crystal & symmetry & case & theory & remark & result \\
\hline
added Na atom in a-WO$_3$ & - & charge +1, Fermi level at the gap centre, ⟨lowest-energy site⟩ averaged over the simulation cells & PBEsol on r2SCAN geometries & not checked against measurements; a learned potential made the glass & dissolution energy relative to bulk Na -4.23 eV; E$_{sol}$ vs. isolated Na atom -5.38 eV \\
iPrOH adsorbed on amorphous Al2O3 with 7.2 F per nm² & - & coverage 0.90 per nm², intact & ωB97M-V//r2SCAN+rVV10 & not checked against measurements; one small patch, and a learned potential made the glass; the surface is metastable, as it has a lower form & adsorption energy, defined as E(adsorbate/surface) − E(surface) − E(free adsorbate) -1.76 eV \\
the gas-phase ion-pair formation e⁻ + Ta(SiH3)Cl4 → Ta(SiH3)Cl3⁺ + Cl⁻ + e⁻ & - & - & PBE0-D3(BJ)//ωB97X-D3(BJ) & not checked against measurements & thermochemical reaction threshold ΔE(0 K) 7.47 eV \\
an isolated pair of neutral Ne and Sr atoms & - & lowest electronic state found, the interaction energy over the bare nuclei's repulsion & scalar-relativistic r2SCAN & not checked against measurements & ratio of the interatomic potential to the unscreened nuclear Coulomb repulsion at 1.1 Å 0.00943; ratio of the interatomic potential to the unscreened nuclear Coulomb repulsion at 1.2 Å 0.00711; ratio of the interatomic potential to the unscreened nuclear Coulomb repulsion at 1.3 Å 0.00531; ratio of the interatomic potential to the unscreened nuclear Coulomb repulsion at 1.4 Å 0.00391; ratio of the interatomic potential to the unscreened nuclear Coulomb repulsion at 1.5 Å 0.00283; ratio of the interatomic potential to the unscreened nuclear Coulomb repulsion at 1.6 Å 0.00203 \\
monoclinic HfO$_2$ & - & C$_{O}$–C$_{O}$, S = 1/2 center of charge +1 and roughly C1 symmetry, on one O site coordinated by 3 Hf at 2.08 Å on average and another by 3 Hf at 2.08 Å on average & HSE06 hybrid DFT & - & total spin population on the C atoms 0.54 electrons; total spin population on the Hf atoms 0.29 electrons; total spin population on the O atoms 0.17 electrons \\
fcc Cu(111) with an ordered (1×1) O monolayer & - & p(1×1) cell & r2SCAN meta-GGA & not checked against measurements; the layer's order was imposed; the layer has no moiré or disorder to scatter from & fraction of electrons reflected into a different band 0.00 \\
acac adsorbed on Rh(211) & - & acac: acetylacetonate & r2SCAN+rVV10//rev-vdW-DF2 & the same calculation in rev-vdW-DF2 missed its lab check; the slab's lower magnetic state isn't used & formation energy referenced to gas-phase CH$_4$, H$_2$O and H$_2$ 3.93 eV \\
clean (010) surface of β-Ga$_2$O$_3$ & - & O atom (in C2H3O2; bonded to C, and to Ga of the surface; one of 2 alike) of reacted acetic acid (split into C2H3O2 (on Ga) and H (on O)), adsorbate coverage of 0.73 per nm² & PBEsol ΔSCF on r2SCAN+rVV10 geometries & not checked against measurements; the surface is metastable, as it has a lower form; other products may be lower & chemical shift ΔE$_b$ of the oxygen 1s binding energy relative to oxygen bonded to carbon in AcOH vapour 0.31 eV \\
the reaction CH2CH* → C2H2* + H* on Ru(10-15) & - & - & RPBE//rev-vdW-DF2 & not checked against measurements & surface reaction energy ΔE, each adsorbate in its own cell -0.60 eV \\
reaction NbCp2* + H* → Nb(Cp)* + CpH* on Si-terminated NbSi2(10-12) & - & - & harmonic transition-state theory on optB88-vdW//rev-vdW-DF2 & the same calculation in rev-vdW-DF2 missed its lab check on barriers; a lower path, on which other bonds change too, may exist; the barrier may be far too high, as the path may not begin at the reactant's lowest pose; only an estimate, as no saddle converged & base-10 logarithm of the per-site forward rate constant in s⁻¹ at 200 °C and unit coverages -2.8; base-10 logarithm of the per-site forward rate constant in s⁻¹ at 300 °C and unit coverages 0.0; base-10 logarithm of the per-site forward rate constant in s⁻¹ at 400 °C and unit coverages 2.0; log10 of the reverse reaction rate per site in s⁻¹ at unit coverages and 300 °C -8.8 \\
diamond-cubic Ge & Fd$\bar{3}$m & P$_{Ge}$–P$_{Ge}$, lowest formation energy configuration for each q & r2SCAN meta-GGA & the pair may not be bound & trap level E$_t$ − E$_v$ (1+/0) 0.15 eV; shift per unit pressure of the (+1/0) defect level measured from the valence band edge, E$_T$ − E$_V$ 17 meV/GPa; pressure coefficient of the energy separation from the (+1/0) level up to the CBM 30 meV/GPa \\
gas-phase reaction SnCl2(NMe2)2 → SnCl2(NMe2) + NMe2 & - & - & CCSD(T)//PBE0-D3(BJ) & not checked against measurements & bond dissociation enthalpy, ΔH_298 227.2 kJ/mol \\
Hf(NMe2)4 adsorbed on AlN(0001), with NH2 on three in four of the top Al atoms and NH3 on the rest & - & associative (non-dissociative) adsorption at 1.00 nm⁻² & r2SCAN+rVV10 & the slab has an unscreened polarization field & energy cost of deforming the surface to its adsorbed geometry 0.01 eV; distortion energy of the adsorbate, E$_{dist}$,ads 0.15 eV; ΔE$_{int}$ of the deformed adsorbate and slab -0.88 eV; change in nonlocal dispersion energy on adsorption -0.65 eV \\
splitting of surface-bound SiCl$_3$N(CH$_3$)$_2$ into surface-bound SiCl$_2$N(CH$_3$)$_2$ and one chlorine adatom on the silicon/titanium-terminated (131) face of C54 TiSi$_2$ (a-axis shortest, c-axis longest) & - & - & harmonic transition-state theory on r2SCAN+rVV10//rev-vdW-DF2 & the same calculation in rev-vdW-DF2 missed its lab check on barriers & log10 of the forward rate coefficient in s⁻¹ at 200 °C 10.3; log10 of the forward rate coefficient in s⁻¹ at 300 °C 10.7; log10 of the forward rate coefficient in s⁻¹ at 400 °C 10.9; log10 of the reverse reaction rate per site in s⁻¹ at unit coverages and 300 °C -8.1; log10 of the probability of reaction per surface impingement from the gas at 300 °C 0.0 \\
clean W(110) & - & reaction HexSH → C6H13S* + H* (by S-H scission; HexSH = hexanethiol), slab cell with a surface area of 1.13 nm² & optB88-vdW//r2SCAN+rVV10 & not checked against measurements & energy of the adsorbed products relative to the separated reactants -3.53 eV \\
dissociation of adsorbed TiF$_4$ into adsorbed TiF$_3$ and an adsorbed F atom on Al-terminated γ-TiAl(110) & - & - & harmonic transition-state theory on r2SCAN+rVV10//rev-vdW-DF2 & the same calculation in rev-vdW-DF2 missed its lab check on barriers; the slab's lower magnetic state isn't used & log10 of the forward rate coefficient in s⁻¹ at 200 °C 0.4; log10 of the forward rate coefficient in s⁻¹ at 300 °C 2.7; log10 of the forward rate coefficient in s⁻¹ at 400 °C 4.3; log10 of the probability of reaction per surface impingement from the gas at 300 °C 0.0 \\
aqueous conversion of [Ce(OH)3(H2O)4]⁺ (pentagonal bipyramidal, singlet) to [CeO(OH)(H2O)4]⁺ (octahedral, singlet) & - & reaction balanced with liquid water & r2SCAN-D4/SMD//B3LYP-D4 with no outer waters & not checked against measurements & standard Gibbs energy change at 25 °C 15.8 kJ/mol \\
tetragonal HfSiO$_4$ & I4$_1$/amd & v$_{Hf}$–v$_{O}$, charge -3, spin 1/2, about Cs symmetry, nucleus: O with 1 Si at 1.58 Å and 1 Hf at 1.97 Å, 3.5 Å from the atom with the most spin, mean of 2 alike & DD-PBE0 on HSE06 geometries & - & ¹⁷O A$_{iso}$ -3.49 MHz; ¹⁷O axial hyperfine parameter b with A∥ = a + 2b -1.31 MHz; C$_Q$(¹⁷O) -3.75 MHz; spin density integrated over the atom's Voronoi cell 0.014 electrons \\
N-substituted o-HfO$_2$ (Pca2₁, polar) with N on 6.25% of anion sites and compensating vacancies on 3.12% of O sites & - & Hf$_{32}$O$_{58}$N$_4$ supercell, cell shape and volume relaxed to zero stress & DFT-LDA & not checked against measurements & Hill average of the bulk modulus, K$_H$ 237 GPa; Hill shear modulus, G$_H$ 107 GPa \\
(100) facet of RuAl, Al-terminated, with adsorbed Al atoms & - & lateral cell area: 1.07 nm² & rev-vdW-DF2 & not checked against measurements & mean formation energy per adsorbate under Al-rich conditions (μ_Al of the bulk solid) at 0.9 nm⁻² 0.77 eV; mean formation energy per adsorbate under Al-rich conditions (μ_Al of the bulk solid) at 13.0 nm⁻² 0.03 eV \\
reaction Ni(iPr-amd)* → Ni* + iPr-amd* on Ni/Si-terminated NiSi(111) & - & iPr-amd: N,N'-diisopropylacetamidinate & optB88-vdW//rev-vdW-DF2 & this method puts whole depositions too far uphill & surface reaction energy ΔE, each adsorbate in its own cell -0.05 eV \\
pair of neutral Li and W atoms in vacuum & - & lowest state found, referenced to the free atoms & scalar-relativistic MP2 & not checked against measurements & interaction potential at an internuclear distance of 0.125 Å 9297.1 eV; interaction potential at an internuclear distance of 0.15 Å 6629.2 eV; interaction potential at an internuclear distance of 0.2 Å 3660.3 eV; interaction potential at an internuclear distance of 0.25 Å 2216.5 eV; interaction potential at an internuclear distance of 0.3 Å 1444.5 eV; interaction potential at an internuclear distance of 0.35 Å 987.5 eV \\
gaseous nacnac & - & name: the neutral radical of the N,N'-dimethyl-2,4-pentanediiminato ligand & ωB97M-V//ωB97X-D3(BJ) & - & nitrogen 2p content of the orbital containing the added electron in the relaxed negative ion 48 %; carbon 2p content of the orbital containing the added electron in the relaxed negative ion 46 %; hydrogen 1s content of the orbital containing the added electron in the relaxed negative ion 5 %; root-mean-square (RMS) radius of the orbital occupied by the extra electron in the geometry-optimized anion 2.2 Å \\
cyclo[CH(SiI)CHCHCHCH](ad) → C5H5(ad) + SiI(ad) step on the Si termination of hexagonal MoSi$_2$(10$\bar{1}$1) & - & - & RPBE//rev-vdW-DF2 & not checked against measurements & surface reaction energy ΔE, each adsorbate in its own cell 0.17 eV \\
rutile-phase TiO$_2$ containing 1 Sc and 1 V in place of Ti atoms per 8 formula units & - & most stable of the configurations tested, unstressed P1 structure, axes as in ideal rutile with a ≤ b & r2SCAN+rVV10 & not checked against measurements; undoped rutile TiO2 comes out much too soft; includes local shifts around the defects & mean Ti polar displacement ⟨u$_a$⟩ 0.009 Å; average Ti polar off-centering along b 0.037 Å; average Ti polar off-centering along c 0.015 Å \\
gas-phase reaction Mg(CF3)Cl → MgCl + CF3 & - & - & a collision-limit estimate on r2SCAN-D4//PBE0-D3(BJ) & not checked against measurements & upper-limit estimate of log10(k$_∞$ / s⁻¹) at T = 200 °C -8.7; upper-limit estimate of log10(k$_∞$ / s⁻¹) at T = 300 °C -4.1; upper-limit estimate of log10(k$_∞$ / s⁻¹) at T = 400 °C -0.9 \\
gaseous ZnEt(tBu) & - & name: (tert-butyl)(ethyl)zinc & B2GP-PLYP-D3(BJ)//ωB97X-D3(BJ) & not checked against measurements; the ion is at best metastable & adiabatic electron affinity -0.36 eV; vertical detachment energy of the anion 0.28 eV \\
an isolated pair of neutral Mg and S atoms & - & lowest electronic state found, head-on collision, by centre-of-mass energy & scalar-relativistic LDA & not checked against measurements & distance of closest approach at 1000 eV 0.3868 Å; distance of closest approach at 3000 eV 0.2361 Å \\
gaseous P(SiH3)3 & - & name: tris(silyl)phosphine & CCSD(T)//ωB97X-D3(BJ) & not checked against measurements; the ion is at best metastable & adiabatic electron affinity -0.11 eV; vertical detachment energy of the anion 1.44 eV \\
surface reaction CH$_2$N_ads → HCN_ads + H_ads on single-crystal Mo(321) & - & - & harmonic transition-state theory on rev-vdW-DF2 & this method missed its lab check on barriers & log10 of the forward rate coefficient in s⁻¹ at 200 °C 7.8; log10 of the forward rate coefficient in s⁻¹ at 300 °C 8.8; log10 of the forward rate coefficient in s⁻¹ at 400 °C 9.5; log10 of the reverse reaction rate per site in s⁻¹ at unit coverages and 300 °C 4.3 \\
HfO$_2$/SiO$_2$ (IL)/Si(001) & - & O atom (bonded to 3 Hf at 1.95 to 2.23 Å; 0.1 Å into the amorphous SiO2 from the SiO2/HfO2 interface nearest the channel's lower face) in a stack & PBEsol ΔSCF on HSE06 geometries & atoms' shifts narrowly missed their lab check; one small model of the interface; a final state kept from drawing electrons into an empty level & O 1s core-level shift relative to the mean binding energy inside the amorphous SiO$_2$ on the channel's top face -1.03 eV; initial-state (IS) core-level shift ΔE$_{IS}$ of O 1s, with the mean binding energy inside the amorphous SiO$_2$ on the channel's top face taken as zero 0.01 eV; total minus initial-state O 1s core-level shift, both relative to the mean line inside the amorphous SiO$_2$ on the channel's upper face -1.04 eV \\
o-ZrO$_2$ (Pca2₁, polar) & - & (001) film, equibiaxial strain -3% (tensile positive) & G0W0@r2SCAN on r2SCAN+rVV10 geometries & not checked against measurements & calculated band gap E$_g$ 5.7 eV \\